HSE06 on r²SCAN geometries predicts that W substituting for C at the Lomer dislocation in C (space group Fd-3m, cubic) (Burgers vector 1/2⟨110⟩, line along ⟨110⟩, glide plane (001), core structure: 5/7 ring, one defect per 10.1 Å of line) (remark: not checked against measurements; the crystal between the cell's cores is strongly sheared) has a thermodynamically stable defect charge state at the core, midgap Fermi level of 0.00 e, a most stable charge state in the bulk with the Fermi level at mid-gap of 0.00 e, a core-site defect level (+1/0) above bulk Ev of 1.38 eV, a core-site defect level (0/-1) above bulk Ev of 2.81 eV, a core-site defect level (-1/-2) above bulk Ev of 3.73 eV and a charge transition level ε(+2/+1) in the bulk, relative to the VBM of 0.41 eV.
r²SCAN on r²SCAN+rVV10 geometries gives the reaction Si-O + NH3 → Si-NH2 + H-O of one molecule with one Si-O bond in CaMgSi2O6 in the amorphous state (for the bond with the lowest-energy transition state found) (remark: barely checked against measurements; a learned potential made the glass; probably about 0.2 eV too low, to judge by coupled cluster on molecules; the search is unsure in glasses with a metal; includes the molecule's move from another atom, where it may react more easily) a transition-state energy above the molecule's lowest state beside the bond of 0.62 eV.
LAK with a full core hole on r²SCAN geometries gives an O atom (neighbours Zn at 1.89 Å (which has 3 O), Zn at 1.96 Å (4 O), Zn at 2.00 Å (4 O), Zn at 2.04 Å (4 O); 2.74 Å from the defect) at an O vacancy (charge +2; the missing O was bonded to 1 In and 3 Zn; nearest metals Zn at 2.0 Å, Zn at 2.5 Å, In at 2.5 Å, Zn at 2.9 Å and Zn at 3.2 Å) in low-density amorphous InGaZnO4 (4.75 g/cm³) (remark: such values missed their lab check; a learned potential made the glass) an O K-edge absorption onset shift relative to the same atom without the defect of -0.07 eV and an O K-edge XAS centroid shift vs. the same atom in the defect-free structure of -0.13 eV.
B3LYP-D4/C-PCM with 12 explicit outer waters gives aqueous [MoO2(C7H4O3)(OH)(H2O)]⁻ (octahedral, singlet, ligand bound by 1 carboxyl O and 1 phenolic O; ligand, in any protonation state: salicylate) a number of HOH···solute hydrogen bonds from the outer waters of 5.
HSE06 gives N on B's site in BN (space group F-43m) (net spin 0 μB at charge 0 and 1 μB at charge -1) (remark: a lower electronic state was found; such values missed their lab check) an energy released on relaxing charge state 0 from the equilibrium geometry of charge state -1 to its own of 2.07 eV, a Huang-Rhys parameter for charge state 0, from the relaxed geometry of charge state -1 of 21, an accepting-mode phonon energy ħΩ for charge state 0, along the 0/-1 configuration coordinate of 97 meV, an accepting-mode phonon energy ħΩ for charge state -1, along the 0/-1 configuration coordinate of 77 meV and an emission FWHM at 0 K for hole capture in charge state -1 of 0.62 eV.
LAK on r²SCAN geometries predicts that a Ga atom (bonded to 4 O at 1.82 to 1.88 Å) (the 2nd highest in coupling of 3 such) in amorphous In-Ga-Zn oxide (In:Ga:Zn = 1:4:1) (defect-free, quenched sample 4) (remark: such values missed their lab check; a learned potential made the glass) has a ⁷¹Ga QCC (C_Q) of 16.3 MHz.
r2SCAN gives the boron-vacancy pair (BAl–VN) in wurtzite AlN (space group P6_3mc, hexagonal) (net spin moment: 1 μB for charge +2, 0 μB for charge +1) (remark: such values missed their lab check) a PL band width W(0 K) for electron capture by the +2 state of 0.56 eV.
r²SCAN+rVV10 predicts that aniline adsorbed on α-cristobalite SiO2(101) with 4.9 NH2 per nm² (molecularly adsorbed at 0.61 per nm²) (remark: not checked against measurements; the surface is metastable, as it has a lower form) has an energy of adsorption, negative when adsorption is favorable of -0.74 eV.
HSE06 ΔSCF on r²SCAN geometries predicts that a Ga atom (neighbours O at 1.88, 1.94, 1.98 and 2.04 Å; H at 1.67 Å; nearest metal In at 3.17 Å; 1.67 Å from the defect) at an O vacancy holding one H (charge -1; as H on metal; the missing O was bonded to 3 In and 1 Ga; nearest metals In at 1.9 Å, Ga at 2.1 Å, In at 2.1 Å, In at 2.6 Å and In at 3.3 Å) in In-Ga-O in the amorphous phase (In:Ga at. ratio 2:1) (remark: not checked against measurements; a learned potential made the glass; the structure isn't a minimum in HSE06; it may ionize in a larger cell; metals trap two of the electrons, and in HSE06 such forms are almost never as stable as charge +1; without the cell's charged background, about 0.2 eV higher per unit of positive charge) has a gallium 2p core-level binding energy minus its mean value in the film without defects of -0.06 eV.
r²SCAN ΔSCF on r²SCAN+rVV10 geometries predicts that an N atom (bonded to 2 C and Ta, and to Al of the surface) of intact adsorbed Ta(NMe2)5 on amorphous Al2O3 surface with OH at an areal density of 7.2 nm⁻² (areal coverage of 0.45 per square nanometer) (remark: its lab check passed, but had no case like this; one small patch, and a learned potential made the glass; the surface is metastable, as it has a lower form; partly dissociated, with a bond stretched by over 18%; at best metastable, as a reacted form is lower; a bond of the surface opens) has a N 1s binding energy (referenced to the vacuum level of the adsorbate-free surface, calibrated to one measured line) of 403.13 eV.
HSE06 predicts that the iron-lithium pair (Fe_Ga–Li_i) in monoclinic Ga2O3 (charge +1, spin 5/2, on the Ga site with 6 O at a mean 2.00 Å, about C1 symmetry, nucleus: O with 3 Ga at 1.86 to 2.11 Å and 1 Fe at 2.05 Å, 2.05 Å from the atom with the most spin) has a Np↑ − Np↓ in the atom's PAW sphere of 0.070 electrons.
DD-RSH-CAM gives a gold-on-aluminum substitution (AuAl) in zinc-blende AlP a most positive thermodynamically stable charge state of 1 e and a q_min (lowest stable charge state) of -2 e.
BEEF-vdW on rescaled rev-vdW-DF2 geometries gives indiffusion of atomic oxygen at the silicon/titanium-terminated Ti5Si3(0001) surface (10.4 O/nm² adlayer (5/cell), weakest-bound atom, subsurface ≤ 2.15 Å deep → 2.15–4.3 Å deep, most stable site of each range, rest on the surface) (remark: not checked against measurements) an overall barrier height excluding zero-point energy of 2.25 eV.
r²SCAN+rVV10//rev-vdW-DF2 predicts that the reaction Sc(Me-amd)Cp2* → Sc(CH3NC(CH3)NCH2)Cp2* + H* on Al/Sc-terminated Al3Sc(111) precovered with 15.3 Al per nm² (2.03 nm² cell, Me-amd: N,N'-dimethylacetamidinate) (remark: the same calculation in rev-vdW-DF2 missed its lab check on clean surfaces' barriers; the surface itself rearranges; the layer rearranges into a higher form than its reference, and a lower one may exist; the clean surface was searched harder than the layer; only an estimate, as no saddle converged) has a transition-state energy relative to that on the clean surface, both referenced to the gas phase of 0.66 eV.
r²SCAN+rVV10 predicts that the ligand transfer O* + WOF4 → O-WOF3* + F*, which hands F to a top Mg atom (originally bonded to 5 O) on MgO(100) at zero adsorbate coverage (A = 1.41 nm² per surface cell) (remark: the saddle may be that of another motion) has a Bader charge of the reacting Mg atom in the activated complex of 1.76 e, a Bader charge of the reacting O atom in the activated complex of -1.35 e, a Bader charge of the reacting W atom in the activated complex of 3.12 e and a Bader charge of the reacting F atom in the activated complex of -0.91 e.
HSE06 + one-dimensional multiphonon theory gives a vacancy of Ti in anatase TiO2 (space group I41/amd) (net spin 1 μB at charge -1 and 0 μB at charge -2, in a metastable form at charge -1) (remark: one charge is never the lowest (negative U); the carrier changes its orbital on the way; the host also self-traps holes; from an extrapolated curve; near or past the s-wave limit, so it only shows fast capture; such values missed their lab check badly, and real capture can be far faster) a hole capture cross section by direct multiphonon emission at 300 K for the defect in charge state -2 of 1.2e-13 cm², a hole capture cross section by direct multiphonon emission at 150 K for the defect in charge state -2 of 2.6e-13 cm², a hole capture cross section by direct multiphonon emission at 450 K for the defect in charge state -2 of 7.7e-14 cm², a Cp (300 K, direct multiphonon capture, defect charge q = -2 before capture) of 1.2e-06 cm³/s and an Ea(σp) near 300 K, q = -2 before capture of -0.03 eV.
PBEsol predicts that fluorine diffusion in bulk face-centered cubic iridium (remark: the same calculation in r2SCAN missed its lab check) has an energy difference between substitutional F and the most stable state of F there of 0.00 eV, an energy of substitutional F paired with an Ir-site vacancy, relative to the lowest-energy F state there of 0.64 eV and a relative energy of interstitial F, referenced to the most stable F state there of 2.54 eV.
RPBE on r²SCAN geometries gives a chromium-on-tantalum substitution (CrTa) in TaN (space group P-6m2, hexagonal) (Δμi ≤ 0 and vacancy E_f ≥ 0 as the only bounds on the rich limits, no limits from other compounds) (remark: not checked against measurements) a solution energy of Cr under Ta-rich conditions, relative to bulk Cr of 1.86 eV and a solution energy of Cr under N-rich conditions, relative to bulk Cr of -0.03 eV.
r²SCAN with semicore states gives a Ga atom (bonded to 4 O at 1.79 to 1.91 Å) in Ga-Zn-O in the amorphous phase (Ga:Zn at. ratio 5:1) (quenched sample no. 6, free of defects) (remark: such values missed their lab check; a learned potential made the glass) a ⁷¹Ga QCC (C_Q) of 15.7 MHz.
r2SCAN predicts that the recoil ejection of O from the surface of fluorinated monoclinic ZrO2(-111) surface with 18.0 F atoms per nm² (velocity given to the O atom at 25° from the outward normal, random unshadowed azimuth, O-Zr bonds to the surface: 3, 1.89 Å beneath the highest atom, 1.33 nm² cell, T = 0 K) has a mean d_O-Zr to the surface prior to the kick of 2.06 Å, a Bader charge on the kicked O atom before the kick of -1.26 e and a mean Bader charge ⟨q_Zr⟩ of its bonding partners before the recoil of 2.75 e.
r²SCAN+rVV10 gives surface-hydroxylated hexagonal La2O3(0001) with a rearranged, OH-bearing structure, after adsorption of 5.0 × 10¹⁴ HCl molecules/cm² (A = 1.20 nm² per surface cell) (remark: a rebuilt layer, which a real surface needn't reach) a mean Bader charge before the modification, lifted surface La bonded to 1 Cl of the added atoms of 2.17 e, a Bader charge after modification (mean), lifted surface La bonded to 1 added Cl of 2.21 e, a mean interatomic distance r(La–O) in the unmodified structure for back bonds that remain intact when surface La binds 1 added Cl and is lifted of 2.557 Å and an average length of the intact La–O back bonds after surface modification (lifted surface La bonded to 1 added Cl) of 2.481 Å.
HSE06 predicts that a dangling bond of Si3≡Si• type near the Si(001)/HfSiO4 interface (0.6 Å into the Si from interface 1, the upper (001) face of Si against HfSiO4, total charge 0, reaction: Si-H + H2O → Si-OH + H2) (remark: one path at one site in one model; not checked against measurements) has an energy of the initial state with respect to a lone neutral passivated site and a free H2O molecule of -0.71 eV, an E(TS) w.r.t. isolated passivated site (q = 0) + gas-phase H2O of 1.47 eV and an EFS relative to isolated neutral passivated site + H2O(g) of -0.04 eV.
HSE06 on r²SCAN geometries predicts that an O atom (bonded to 2 In and 2 Zn; 2.90 Å from the defect) at an O vacancy with one H 3.4 Å away (charge -1; as H on metal; the missing O was bonded to 1 Ga and 3 Zn; the metals nearest to the vacant site are Zn at 1.5 Å, Ga at 1.6 Å, Zn at 2.8 Å, Zn at 3.3 Å and Zn at 3.4 Å) in non-crystalline In–Ga–Zn oxide with [In]:[Ga]:[Zn] = 1:1:2 (remark: such values missed their lab check; a learned potential made the glass; metals trap two of the electrons, and in HSE06 such forms are almost never as stable as charge +1) has an electric quadrupole coupling constant C_Q of the O-17 nucleus of 2.12 MHz.
RPBE gives a single Co adatom on Pt(111) with a quarter monolayer of S (remark: not checked against measurements; the added element's arrangement is assumed) a hopping barrier along the easiest diffusion direction of 0.429 eV.